When AlGaInSb3 (P3m1) (uniaxial strain ∥ [1-100]: +1%) is calculated with DFT-PBEsol, the a-axis lattice constant is 4.458 Å, the c-axis lattice parameter is 10.84 Å, the mass density is 5.171 g/cm³, the average nearest-neighbor distance is 2.682 Å, the d_min(Ga–first shell) is 2.659 Å and the longest Ga–X distance (X = first-shell neighbor) is 2.699 Å.

We ran DFT-PBE on BaAu4Bi2 (R-3m) and found that its DOS within ~0.2 eV of EF is 0.338 states/eV per atom.